Task: estimate the PET-MAD-S 1.6+D3(BJ) (machine-learned potential) result for In3GaAs3Sb in Cm (remark: without LO-TO splitting).
Answer: highest optical phonon frequency at Γ 230 1/cm

Q: What does SevenNet-0 (machine-learned potential) give for orthorhombic Ti5Nb in Amm2 (remark: doubtful)?
A: The formation enthalpy is 0.0 eV atom⁻¹.